Calculated properties

Calculations on Al2SnAs2 [P3m1] with r2SCAN+rVV10 yield a D_calc of 4.50 g/cc, a ΔE vs. competing phases of 40 meV atom⁻¹, a cohesive energy of 3.86 eV per atom and a DOS at the Fermi level of 0.11 per eV per atom.

Calculations on tetragonal PaIr₃B₂ [P4/mmm] with r²SCAN yield a D_calc of 15.16 g/cc, a ΔE vs. competing phases of 400 meV atom⁻¹, a cohesive energy of 7.00 eV per atom and a DOS at the Fermi level of 0.53 per eV per atom.